MACE-MPA-0 (machine-learned potential) run on Pd3PtSe8 in R-3 finished: enthalpy of formation = -0.27 eV per atom